DFT results

r2SCAN+D4 gives GeAs in P6₃mc, no. 186 a crystal density of 5.13 g/cm³ and a formation energy with respect to competing phases of 111 meV per atom. In the lab, GeAs (tetragonal high-pressure phase (distorted NaCl), quenched, I4mm) shows a density of 6.1 g/cm³ (X-ray density).
PBE linear response gives Mn₂RhPt in Fm-3m, no. 225 (transition: Curie) a θCW (linear response) of -97 K.
DFT-PBE gives Re₃S₂Br₅ in R3, no. 146 a formation energy per atom of -0.5 eV/atom.
DFT-r2SCAN predicts that cubic CaZrF6 in Fm-3m has a crystal density of 2.62 g/cm³, a formation energy with respect to competing phases of 33 meV per atom and a cohesive energy per atom of 5.74 eV/atom.
r2SCAN+rVV10 predicts that RbMo3Te3 in P63/m has a shear modulus G of 21 GPa and a Young modulus of 52 GPa.
DFT-HSE06 gives RbK₅O₃ in I-4m2, no. 119 a calculated lowest direct bandgap of 1.80 eV.
r2SCAN+rVV10 predicts that ordered Na₀.₅Li₀.₅BeN in I4/mcm, no. 140 has an average volume per atom of 10 A^3/atom.
r2SCAN+rVV10 gives Ag2MnSnSe4 in Pmn21 a largest site-resolved magnetic moment of 4.25 Bohr magnetons, a μ0M of 0.00 T and an energy of the lowest non-ferromagnetic order relative to the ferromagnetic state of -6 meV per magnetic atom.
HSE06 with spin-orbit coupling predicts that SrAgAs in P6₃/mmc, no. 194 has a calculated band gap of 0.4 eV.
r2SCAN+rVV10 gives CaTa2F12 in P2/m a magnetic moment of 0.0 Bohr magnetons per atom.
DFT-PBE predicts that TiFeCoGa in F-43m, no. 216 has a crystal density of 7.87 g/cm³, a formation energy with respect to competing phases of -33 meV per atom, a cohesive energy per atom of 4.93 eV/atom and a density of states at the Fermi level of 0.11 per eV per atom.
DFT-r2SCAN gives the (101) facet of NbRhIr₂ in P4/mmm, no. 123 a specific surface energy of 3.1 J/m².
r2SCAN+rVV10 gives Li₃AgGe in P-6m2, no. 187 an average volume per atom of 18 A^3/atom.
DFT-HSE06 gives Bi₂Mn₂S₅ in R-3m, no. 166 a magnetic moment of 0.0 Bohr magnetons per atom.
DFT-r2SCAN gives Gd₆WO₁₂ in R-3, no. 148 an average volume per atom of 14 A^3/atom.
DFT-r2SCAN gives argyrodite Li₆O(PO₄)Cl a magnetic moment of 0.0 Bohr magnetons per atom.
DFT-HSE06 predicts that K7As3 in P63/mmc has a formation energy per atom of -0.4 eV/atom.
DFT-r2SCAN predicts that AlRhSe₃ in Pna2₁, no. 33 has an incompressibility of 104 GPa.
DFT-PBEsol predicts that TlAgCd₂Se₄ in I-42m, no. 121 has an average volume per atom of 28 A^3/atom.
DFT-r2SCAN gives Zr₇Rh₃ in P6₃mc, no. 186 a crystal density of 7.54 g/cm³, a formation energy with respect to competing phases of 0 meV per atom, a cohesive energy per atom of 6.15 eV/atom and a density of states at the Fermi level of 0.95 per eV per atom.
DFT-r2SCAN predicts that Ti₄Fe₃Co₉ in Pm-3m, no. 221 has a largest site-resolved magnetic moment of 3.13 Bohr magnetons, a μ0M of 1.23 T, an absolute value of the spin polarization at EF of 70 % and an energy of the lowest non-ferromagnetic order relative to the ferromagnetic state of 67 meV per magnetic atom.
DFT-r2SCAN gives Hf₂ZrO₆ in P-3m1, no. 164 a magnetic moment of 0.0 Bohr magnetons per atom.
DFT-PBE gives CoCl₂ in Pbca, no. 61 a formation energy per atom of -0.5 eV/atom. In the lab, CoCl2 (CdCl2 type, R-3m) shows a formation enthalpy of -325.5 kJ/mol.
DFT-HSE06 predicts that NaTl₂AlF₆ in Fm-3m, no. 225 has a magnetic moment of 0.0 Bohr magnetons per atom.